The (100) surface of TiMoN in I-4m2 (8.4 Å film) was studied in optB88-vdW, where its N(E) within ~0.2 eV of EF equals 0.730 states/eV per atom.
Within PBE, the (001) surface of yttrium dodecaboride in Fm-3m, no. 225 (film thickness 7.5 Å) is found to have a N(E) within ~0.2 eV of EF of 0.324 states/eV per atom.